Calculated properties

- Sn₆Ru₅Fe [C2/m]: DFT (PBEsol) formation energy from the elements -0.04 eV atom⁻¹
- BiSn₂Au [P4/mmm]: BLYP formation energy from the elements 0.13 eV atom⁻¹
- C₇H₃F₂P [P2₁/m]: rVV10 formation energy from the elements -0.21 eV atom⁻¹
- PtCaBa [P4/nmm]: DFT (PBEsol) formation energy from the elements -0.63 eV atom⁻¹
- Ag2Cu3PdSn2 [Pm]: DFT (LDA) (remark: doubtful: it includes the strain energy of another functional's geometry) formation energy from the elements -0.03 eV atom⁻¹
- TiPt2Al5 [I4/mmm]: vdW-DF-C09 formation energy from the elements -0.67 eV atom⁻¹
- Ru₂LaKO₆ [C2/m]: DFT (r2SCAN) formation energy from the elements -1.73 eV atom⁻¹
- Ir₂MnGe [Fm-3m]: hybrid DFT (HSE06) (remark: doubtful: it includes the strain energy of another functional's geometry) formation energy from the elements -0.45 eV atom⁻¹
- UMn2Sn2 [I4/mmm]: DFT (r2SCAN) (remark: not the ground state; doubtful) formation energy from the elements -0.08 eV atom⁻¹
- LaGaSbBi [C222₁]: PET-MAD-S 1.6 (machine-learned potential) formation energy from the elements -0.75 eV atom⁻¹
- TiZrSi [I4/mmm]: PET-OMat-S (machine-learned potential) formation energy from the elements -0.77 eV atom⁻¹
- NaAu3TiTe4 [P-43m]: DFT (LDA) (remark: doubtful: it includes the strain energy of another functional's geometry) formation energy from the elements -0.37 eV atom⁻¹